WC gives MgAu8Al2 (P-1, #2) a density of states within about 0.4 eV of the Fermi level of 0.231 states/eV per atom.
DFT (r2SCAN) predicts that a neutral Pt vacancy (site 1 of 5) in Pt12AuSb3 (P4/mmm) (32-atom cell) has a density of states within about 0.4 eV of the Fermi level of 0.440 states/eV per atom.
DFT (LDA) gives Mg2Au3Ag3 (Immm) a density of states within about 0.4 eV of the Fermi level of 0.281 states/eV per atom.
DFT (PBEsol) predicts that Mn3B2 (P4/mbm) has a density of states within about 0.4 eV of the Fermi level of 0.889 states/eV per atom, a spin polarisation near the Fermi level of 29.78 % and a largest spin moment on one atom of 1.334 μB.
HSE12s predicts that a neutral Bi-on-As antisite in Ga4AsBi3 (P-43m, #215) (32-atom supercell) has a density of states within about 0.4 eV of the Fermi level of 0.033 states/eV per atom.
DFT (r2SCAN) predicts that TiNbCo8Al2 (P3m1) (remark: doubtful) has a density of states within about 0.4 eV of the Fermi level of 0.985 states/eV per atom, a spin polarisation near the Fermi level of -42.23 % and a largest spin moment on one atom of 1.865 μB.
DFT (r2SCAN) predicts that CaLaAg4Si4 (P4/mmm, #123) has a density of states within about 0.4 eV of the Fermi level of 0.265 states/eV per atom.
DFT (r2SCAN) gives a neutral Ba-on-Sr antisite in Ba3Sr2Al5Sn (P-6m2, #187) (33-atom supercell) a density of states within about 0.4 eV of the Fermi level of 0.403 states/eV per atom.
DFT (PBEsol) gives Mn at the Co position in Mo3Co (Pm-3n, #223) (1 out of 8) a density of states within about 0.4 eV of the Fermi level of 1.105 states/eV per atom, a spin polarisation near the Fermi level of -8.60 %, a net spin moment of the cell of 10.25 μB and a largest spin moment on one atom of 1.641 μB.
DFT (PBEsol) gives Zr2Ti3CrN6 (C2/m) a density of states within about 0.4 eV of the Fermi level of 0.410 states/eV per atom, a spin polarisation near the Fermi level of -1.77 % and a largest spin moment on one atom of 1.763 μB.
DFT (LDA) gives TaNbRu4Rh2 (Pmm2, #25) a density of states within about 0.4 eV of the Fermi level of 0.957 states/eV per atom.
hybrid DFT (HSE06) predicts that TaNb2Mo3 (Pmma, #51) has a density of states within about 0.4 eV of the Fermi level of 0.637 states/eV per atom.
hybrid DFT (HSE06) predicts that a neutral vacant Sn site in V3Sn (P4/mmm, #123) (32-atom supercell) has a density of states within about 0.4 eV of the Fermi level of 0.647 states/eV per atom.
DFT (r2SCAN) predicts that a neutral Sn-on-Ge antisite (next to 3 Si and 1 Sn) in Sn2Si4C3Ge3 (P1, #1) (24-atom supercell) has a density of states within about 0.4 eV of the Fermi level of 0.183 states/eV per atom.
vdW-DF3-opt1 gives a neutral Ti-on-Mo antisite in Ti5MoCu2 (I4/mmm, #139) (32-atom supercell) a density of states within about 0.4 eV of the Fermi level of 1.343 states/eV per atom.
optB88-vdW gives Y3Ir2Pd (Cmmm, #65) a density of states within about 0.4 eV of the Fermi level of 0.467 states/eV per atom.
r2SCAN+SOC gives a neutral vacant Ru site (next to 2 Ir and 10 Ru) in Ru5Ir (P-62m, #189) (36-atom supercell) a density of states within about 0.4 eV of the Fermi level of 0.846 states/eV per atom.
WC gives Sb at the Sc position in NiAs-type scandium monotelluride (1 out of 18) a density of states within about 0.4 eV of the Fermi level of 0.782 states/eV per atom.
hybrid DFT (HSE06) predicts that a neutral Mo-on-Se antisite (site 4 of 4) in WTiMo2Se8 (Imm2, #44) (24-atom supercell) has a density of states within about 0.4 eV of the Fermi level of 0.088 states/eV per atom.
DFT (PBEsol) gives Ge at the Bi position in BiNiF6 (R-3, #148) (1 out of 4) a density of states within about 0.4 eV of the Fermi level of 0.244 states/eV per atom, a spin polarisation near the Fermi level of 38.31 % and a largest spin moment on one atom of 1.098 μB.
DFT (r2SCAN) predicts that Y6ZnSe5 (C2/m, #12) has a density of states within about 0.4 eV of the Fermi level of 0.345 states/eV per atom.
DFT (r2SCAN) gives a neutral vacant Ni site in MgRuNiGa (F-43m, #216) (32-atom supercell) a density of states within about 0.4 eV of the Fermi level of 0.449 states/eV per atom.
DFT (r2SCAN) gives a neutral F vacancy in CuSbF6 (Fm-3m) (32-atom cell) a density of states within about 0.4 eV of the Fermi level of 0.203 states/eV per atom, a spin polarisation near the Fermi level of -62.57 %, a net spin moment of the cell of 1 μB and a largest spin moment on one atom of 0.462 μB.
HSE12 gives Sc4Hf3Zr3Co4 (P-1, #2) a density of states within about 0.4 eV of the Fermi level of 0.716 states/eV per atom.